DFT results

diamond cubic Si, technetium in an interstitial position, net charge -1, total spin 1, approximate point group Td
functional: HSE06
remark: sensitive to the k-mesh
summed spin population Σρ(Si): 1.03 electrons
summed spin population Σρ(Tc): 0.97 electrons